First-principles data

Q: What does rev-vdW-DF2 give for atomic O adsorbed on Pt(111), with a quarter layer of O in fcc hollows (2×2) (coverage 0.94 per nm²)?
A: The shortest O(adsorbate)-Pt(surface) bond length is 2.02 Å.